{"compound": "GaAs", "system": "Va(As)–H(i) complex, M_tot = 1 μ_B at q = +1, M_tot = 0 μ_B at q = 0", "method": "HISS", "remark": "one charge is never the lowest (negative U); this method missed its lab check", "E(+/0) - E_VBM [eV]": 0.62, "E_CBM - E(+/0) [eV]": 1.10}